{"formula": "Ir(CH3C(CH2)CH3)(CO)3 adsorbate on the (Al,Ir)-terminated IrAl(110) slab", "xc": "rev-vdW-DF2", "minimum adsorbate–surface Ir–Al distance [Å]": 2.51, "d_min(Ir_ads-Ir_surf) [Å]": 2.88, "minimum adsorbate–surface C–Ir distance [Å]": 2.00, "longest iridium-carbon bond length in the adsorbate [Å]": 2.26, "longest intra-adsorbate C-C bond length [Å]": 1.51, "longest carbon-oxygen bond length in the adsorbate [Å]": 1.18}